Computed values

* amorphous form of InGaZnO$_4$, In atom (with a share of the trapped electrons; neighbours O at 2.14, 2.17, 2.19, 2.21 and 2.24 Å; nearest metal Ga at 2.74 Å; 4.63 Å from the defect) at interstitial H (charge -1; as a hydroxyl; nearest metals Ga at 2.5 Å, Ga at 2.7 Å, In at 2.8 Å, Ga at 3.2 Å and Zn at 3.2 Å): HSE06 ΔSCF on r²SCAN geometries (remark: not checked against measurements; a learned potential made the glass; it may ionize in a larger cell; metals trap two of the electrons, and in HSE06 such forms are almost never as stable as charge +1; includes a lasting rearrangement of the glass; without the cell's charged background, about 0.2 eV higher per unit of positive charge) core-level In 3d binding-energy shift (relative to its element's mean in the defect-free film) -0.64 eV